Simulation summary

PBEsol predicts that Sn5STe4 (Imm2) (+3% biaxial strain in the (100) plane, other dimensions held) has a theoretical band gap of 0.00 eV.